* RbNa4I5 in C2/m: r2SCAN+rVV10 heat of formation -1.50 eV/atom
* cubic Sr2NiIrO6: r2SCAN+U heat of formation -2.00 eV/atom
* Sr2AlSnS5 in Cmc21: r2SCAN meta-GGA heat of formation -1.56 eV/atom
* Gd3Te2Se2 in C2/m: r2SCAN+rVV10 heat of formation -1.89 eV/atom
* CrRuO4 in Cmmm: r2SCAN+U heat of formation -1.70 eV/atom
* TiIrPdCu in F-43m: r2SCAN meta-GGA heat of formation -0.53 eV/atom
* HgTiTeO6 in P-31c: r2SCAN meta-GGA heat of formation -1.66 eV/atom
* U2PS in R-3m: r2SCAN meta-GGA heat of formation -1.58 eV/atom
* Rb3Mg2US6 in C2/m: r2SCAN+rVV10 heat of formation -1.63 eV/atom
* MgPd12In3 in P4/mmm: r2SCAN meta-GGA heat of formation -0.47 eV/atom
* Ca3Pd2Ag4 in C2/m: r2SCAN meta-GGA heat of formation -0.36 eV/atom
* Sr2NiSn6 in P-3m1: r2SCAN meta-GGA heat of formation -0.39 eV/atom
* K3Ce3PuSe8 in R-3m: r2SCAN+rVV10 heat of formation -1.93 eV/atom
* Cs2KCoF6 in Immm: r2SCAN+U heat of formation -2.78 eV/atom
* Mg4Zn3Ga in R-3m: r2SCAN meta-GGA heat of formation -0.08 eV/atom
* InCrSe3 in Pnma: r2SCAN+rVV10 heat of formation -0.72 eV/atom
* Ba3U2P2O5 in I4/mmm: r2SCAN meta-GGA heat of formation -2.74 eV/atom
* NpVF6 in Fm-3m: r2SCAN+U heat of formation -3.56 eV/atom
* RhPtSn2 in Pmc21: r2SCAN meta-GGA heat of formation -0.55 eV/atom
* Li2Pb3HfS6 in C2/m: r2SCAN meta-GGA heat of formation -1.14 eV/atom
* Sc3AgGa2 in P4/mmm: r2SCAN meta-GGA heat of formation -0.52 eV/atom
* Rb2Cu2AuBr6 in C2/m: r2SCAN+rVV10 heat of formation -0.89 eV/atom
* Hf2WAl in P4/mmm: r2SCAN meta-GGA heat of formation -0.23 eV/atom
* Np2CmO6 in P-3m1: r2SCAN meta-GGA heat of formation -3.55 eV/atom